Calculated properties

[r²SCAN] tetragonal Zr₂Si [I4/mcm], Siᵢ (remark: this method missed its lab check on diffusion in compounds): activation energy for migration along [001] = 0.47 eV, activation enthalpy for diffusion parallel to c, ΔHf + ΔHm, at stoichiometry and 300 °C = 4.42 eV
[RPBE//rev-vdW-DF2] MoO(PhEt) adsorbed on Mo(110), PhEt: ethylbenzene (remark: the same calculation in rev-vdW-DF2 missed its lab check): formation energy w.r.t. Mo(s) + CH₄(g) + H₂O(g) + H₂(g) = 7.64 eV